Calculated properties

Task: estimate the DFT-PBE result for Mn₄Ni₄P₇ in I4/mmm.
Answer: mean atomic volume 12.2 A^3/atom

Task: estimate the DFT (LDA) result for Sc₃GaN₄ in Cmmm.
Answer: mass per unit volume 5.159 g/cm^3, mean nearest-neighbour distance 2.162 Å, lattice constant a 6.123 Å, b lattice parameter 8.858 Å, c-axis length 3.093 Å and ⟨d⟩ from the Ga site to its 6 NNs 2.175 Å

Task: estimate the r²SCAN+rVV10 result for Na₅Sr₂Bi₃ in I4/mmm.
Answer: calculated min. direct gap 0.558 eV

Task: estimate the SCAN result for HfTi₂MoSi₈ in Pm (remark: doubtful: it includes the strain energy of another functional's geometry).
Answer: E_form -0.40 eV atom⁻¹

Task: estimate the GLLB-SC result for Al₈P₇As in Cm (+2% (010) biaxial strain, out-of-plane dimension fixed) (remark: doubtful).
Answer: directionally averaged hole effective mass (harmonic mean) 0.433 m0

Task: estimate the PET-OMat-S+D3(BJ) (machine-learned potential) result for WSSe in P-3m1 (-2.4% biaxial strain in the (0001) plane).
Answer: mean atomic volume 18.1 A^3/atom

Task: estimate the vdW-DF2 result for AlCu in P-6m2 (+2.4% (0001) biaxial strain, out-of-plane dimension fixed) (remark: without LO-TO splitting).
Answer: ω_max(Γ) 276 cm⁻¹

Q: What does PET-OMat-S (machine-learned potential) give for a sheet of V3GeSe8 (+4.8% biaxial strain in its plane)?
A: The E(ε) − E(0) is 32.55 meV per atom and the average in-plane stress σ_2D (+ tensile, − compressive) is 2.739 N/m.

Q: What does GW (G₀W₀@PBE) give for Ge3Si in R3m?
A: The calculated min. direct gap is 0.843 eV.

Q: What does optB88-vdW give for GeSi3 in P2/m?
A: The mean atomic volume is 21.3 A^3/atom.

Task: estimate the DFT-PBEsol result for FeMnGe in P6₃/mmc.
Answer: mean atomic volume 12.2 A^3/atom

Task: estimate the PBE+U result for RbAgFeO₂ in Cccm.
Answer: E_form -1.08 eV atom⁻¹

Q: What does rev-vdW-DF2 give for CdSnO₂ in P4/nmm?
A: The calculated bandgap is 0.99 eV.

Q: What does DFT-PBE give for hcp Rh?
A: The density of states N(E) averaged over approximately E_F ± 0.2 eV is 1.761 states/eV per atom.

Task: estimate the DFT-PBEsol result for B2 RuAl in Pm-3m (+3% (001) biaxial strain) (remark: without LO-TO splitting).
Answer: ω_max(Γ) 304 cm⁻¹

Q: What does r²SCAN+rVV10 give for Zn2HfSnO6 in R3 (at 4 GPa)?
A: The calculated min. direct gap is 3.451 eV.